compound & symmetry & system & theory & remark & result \\
\hline
SnGe2C3Si2 & P1 & - & PBEsol & - & polycrystalline longitudinal elastic wave velocity v$_l$ 7.304 km s⁻¹; v$_t$ (polycrystal) 4.400 km s⁻¹; θ$_D$^el 597.0 K \\
AgCu$_5$ & Cmmm & - & r2SCAN & - & volume 12.4 Å³ per atom \\
Sn2Ge2S3Se5 & P3m1 & neutral S-on-Sn antisite (next to 3 S and 3 Se), 36-atom cell & LDA & - & computed energy gap between occupied and unoccupied states 0.020 eV \\
Ga5Ge & Cmmm & (010) surface, 11.9 Å film & HSE06 & doubtful: it includes the strain energy of another functional's geometry & surface energy γ 0.54 J/m2 \\
CaLaCuGa & F$\bar{4}$3m & - & PET-MAD-S 1.6 (machine-learned potential) & - & bulk modulus B$_0$ 47 GPa \\
Ti$_2$CoNi$_3$Al$_{10}$ & Amm2 & - & MACE-MPA-0 (machine-learned potential) & - & v$_t$ (polycrystal) 4.298 km s⁻¹; θ$_D$^el 591.2 K \\
BaB$_2$VO$_6$ & R$\bar{3}$ & Al$_{\mathrm{B}}$ defect, site fraction 1/8 & HSE06 & doubtful & computed largest gap near E$_F$ 2.454 eV \\
SrCrF$_4$ & I4/mcm & Cl$_{\mathrm{F}}$ defect, site fraction 1/16 & r2SCAN & - & total spin magnetic moment of the cell 16 μB; largest atomic spin magnetic moment 3.279 μB \\
L10 titanium aluminide & - & Ge$_{\mathrm{Al}}$ defect, site fraction 1/16 & PBEsol & - & substitutional energy -0.42 eV \\
MgGa$_2$Al$_2$ & I4/mmm & (100) surface plane, film 4.1 angstroms in thickness & PBEsol+D3 & doubtful & D(E) averaged from about 0.2 eV below to about 0.2 eV above E$_F$ 0.408 states/eV per atom \\
V$_2$SiN$_2$S$_2$ & P$\bar{6}$m2 & - & r2SCAN & - & volume 11.5 Å³ per atom \\
CsSiP$_2$O$_7$F & P2$_1$ & Ge$_{\mathrm{P}}$ defect (site 2 of 2), site fraction 1/8 & LDA & - & total spin magnetic moment of the cell 0.985 μB; largest atomic spin magnetic moment 0.594 μB \\
Mo$_3$B$_2$ & P4/mbm & Sc$_{\mathrm{Mo}}$ defect (6-fold site), site fraction 1/18 & LDA & - & D(E) averaged from about 0.4 eV below to about 0.4 eV above E$_F$ 0.497 states/eV per atom \\
orthorhombic perovskite YGaO$_3$ & - & (100) surface plane, film 5.5 angstroms in thickness & MACE-MPA-0+D3(BJ) (machine-learned potential) & - & surface energy γ 1.45 J/m2 \\
La3RhAl3Ge2 & P-62m & - & PET-OMat-S (machine-learned potential) & - & bulk modulus B$_0$ 73 GPa \\
ScIrCoB$_2$ & I$\bar{4}$m2 & - & LDA & - & D(E) averaged from about 0.4 eV below to about 0.4 eV above E$_F$ 0.483 states/eV per atom \\